DFT results

cubic CsRbAu₂ (Fm3̄m) / DFT (r2SCAN) / density 6.89 g/cm³ / energy above competing phases 24 meV/atom / cohesive energy 2.39 eV/atom
Hf3Hg2B4 (P-3m1) / DFT (LDA) / energy of formation -0.79 eV/atom
triclinic Na₇P₅O₁₆ (P1) / r2SCAN+rVV10 (remark: without LO-TO splitting) / top optical phonon 1284 cm-1
orthorhombic Hg₂AsI (Pmma) / r2SCAN+D4 / volume 33.1 Å³/atom